Simulation summary

When Au₃Na₂KSbP (No. 160) is calculated with r²SCAN+D4 (remark: doubtful: it includes the strain energy of another functional's geometry), the ΔHf is -0.47 eV atom⁻¹.
When CrB-type YGe (Cmcm) is calculated with optB88-vdW, the mean atomic volume is 23.2 Å3/atom.
We ran GGA-PBEsol on VLi₃Te₄ (No. 215) and found that its me* is 1.65 m₀.
When Ga₃RuBa (No. 107) is calculated with r²SCAN, the mean atomic volume is 23.5 Å3/atom.
We ran GGA-PBEsol on Mg₄CsP₃ (No. 123) and found that its lowest optical-branch frequency at the BZ center (negative for an imaginary mode) is 40.86 cm-1, its mean electronic dielectric constant ε∞ is 6.786, its mean κ_lat (T = 300 K) is 2.762 W/(m K), its κ_lat ⊥ c at 300 K is 3.677 W/(m K), its c-axis phonon thermal conductivity κph at T = 300 K is 0.932 W/(m K) and its κl,avg (300 K, no isotope scattering) is 2.810 W/(m K).
We ran r²SCAN+SOC on ordered Ta₂.₅Nb₀.₅C₂ (No. 83) and found that its mean atomic volume is 12.0 Å3/atom.
We ran HSE on Pt₂Ti₂Ca (No. 139) (lattice fixed to that of CaZr₂Pt₂) and found that its lowest optical-branch frequency at the BZ center (negative for an imaginary mode) is 91.28 cm-1.
We ran HSE on Bi₂SrBaO₂Te₃ (No. 8) and found that its crystallographic density Dx is 6.541 g/cc, its mean nearest-neighbor separation is 2.532 Å, its a-axis lattice constant is 14.77 Å, its cell parameter along the b axis is 4.338 Å, its unit-cell parameter c is 9.894 Å and its lattice parameter β (conventional cell) is 122.1 °.